## β-Si3N4(0001) with 6.0 NH2/nm² and 6.0 NH/nm², band of the Si-N stretch of NH2 bonded to Hf and Si (mixed with the motion of the slab's own bonds; 4 modes per cell) at the reacting site after the step N-HfCl3* + NH3 → N-HfCl2(NH2)* + HCl (earlier: HfCl4 binds at N-H and loses Cl as HCl), slab model with a cell area of 1.5 nm²
PBEsol results
remark: the product may have lower forms
average bond length for the stretching mode: 1.762 Å

## bare NiSi(010) surface, indexed in Pnma with b as the shortest axis, MoOCl4 adsorbed, 1.13 nm² periodic slab model
transition-state theory on optB88-vdW//r2SCAN+rVV10 results
remark: not checked against measurements; the slab has a lower form
Arrhenius activation energy for molecular desorption (250 °C): 3.61 eV
log10 k_des (k_des in s⁻¹) for desorption of the intact molecule at 150 °C: -25.2
log10 k_des (k_des in s⁻¹) for desorption of the intact molecule at 250 °C: -17.0
log10 k_des (k_des in s⁻¹) for desorption of the intact molecule at 350 °C: -11.4
log10 k_des (k_des in s⁻¹) for desorption of the intact molecule at 450 °C: -7.4

## the reaction Al(CH3)2* + MoF5* → Al(CH3)2F* + MoF4* on Mo(110)
harmonic transition-state theory on optB88-vdW//rev-vdW-DF2 results
remark: the same calculation in rev-vdW-DF2 missed its lab check on barriers; only an estimate, as no saddle converged
common logarithm of the rate constant of the forward reaction in s⁻¹ per site, at 200 °C and unit coverages: 12.9
common logarithm of the rate constant of the forward reaction in s⁻¹ per site, at 300 °C and unit coverages: 12.8
common logarithm of the rate constant of the forward reaction in s⁻¹ per site, at 400 °C and unit coverages: 12.7

## hydroxylated α-Al2O3(0001) slab carrying 15.3 bridging OH groups per square nanometer of surface, C atom (in a molecule with no bond to the surface; bonded to H and 2 O) of intact adsorbed HCOOH, θ = 0.73 nm⁻²
HSE06 ΔSCF on r2SCAN+rVV10 geometries results
remark: not checked against measurements; less sure, as electrons probably drifted into a level that the hole pulls down
C 1s BE relative to that of C coordinated to H and 2 O in HCOOH vapor: -2.08 eV

## gas-phase dissociative ionization e⁻ + Hf(OMe)4(NCMe) → Hf(OMe)4 + MeCN⁺ + 2 e⁻, NCMe: acetonitrile
r2SCAN-D4//ωB97X-D3(BJ) results
remark: not checked against measurements
minimum energy thermochemically required for the reaction at 0 K: 12.00 eV

## the gas-phase dissociative electron attachment e⁻ + SnH2(NMe2) → SnH(NMe2)⁻ + H
r2SCAN-D4//ωB97X-D3(BJ) results
remark: not checked against measurements
minimum energy thermochemically required for the reaction at 0 K: 0.89 eV

## gas-phase dissociative electron attachment e⁻ + C3F8 → n-C3F7⁻ + F, parent molecule: octafluoropropane
PBE0-D3(BJ)//ωB97X-D3(BJ) results
remark: not checked against measurements
minimum energy thermochemically required for the reaction at 0 K: 3.40 eV

## an isolated pair of neutral Ca and Bi atoms, lowest electronic state found, relative to the separate atoms
scalar-relativistic Hartree-Fock results
remark: not checked against measurements
interatomic potential at 0.7 Å: 776.2 eV
interatomic potential at 0.8 Å: 479.5 eV
interatomic potential at 0.9 Å: 311.3 eV
interatomic potential at 1 Å: 209.3 eV